Calculated properties

We ran r2SCAN (VASP, relaxed) on Ga_Si at the a-Ti0.50(Si,Ge)0.50/Si0.5Ge0.5 contact (sample 3, plane 2, site 2, neighbours: 2 Ge, 2 Si) and found that its segregation energy E_seg from the bulk is -0.427 eV, its shift in the Schottky barrier for electrons is 0.186 eV and its dopant-induced volume change ΔV is -4.84 Å³. When S for Si in the film (site 7, with 7 Ti, 2 Ge and 1 Si as neighbours) at a contact of amorphous Ti0.50(Si,Ge)0.50 on Si0.5Ge0.5, wide sample 3 is calculated with r2SCAN (VASP, relaxed), the segregation energy E_seg from the bulk is -2.90 eV, the shift in the Schottky barrier for electrons is -0.00989 eV and the dopant-induced volume change ΔV is 2.60 Å³.